compound & system & functional & remark & ΔRA relative to the clean boundary [fΩ m²] & resistance-area product [fΩ m²] & mean electron reflection probability [%] & Landauer–Büttiker conductance per unit area [×10¹⁵ S/m²] \\
\hline
Ag replacing Si at the (011) twin boundary of C54-type TiSi$_2$ & solute loading 0.88 atoms nm⁻², a the shortest axis, c the longest & LAK + Landauer transport & the same calculation in r2SCAN missed its lab check on pure metals' clean boundaries; may not be converged & 0.314 & 1.13 & 41.0 & 0.3633 \\